First-principles data

With r2SCAN on r2SCAN+rVV10 geometries, we obtain for one Kr atom in amorphous SiO2 network averaging 1/6 OH group per Si atom (model stoichiometry Si36O75H6) (remark: not checked against measurements; the glass is a bond-switching model) a median lowest-site insertion energy E_ins (5 cells, free-gas reference, negative = bound) of -0.05 eV.
With rev-vdW-DF2 on r2SCAN+rVV10 geometries, we obtain for one N2 molecule in a-SiOCN containing 11 at.% H (Si40O40N18C10H14 cell) (remark: not checked against measurements; the glass is a bond-switching model; for the intact gas, which may also react with the glass) a median lowest-site insertion energy E_ins (5 cells, free-gas reference, negative = bound) of -0.29 eV.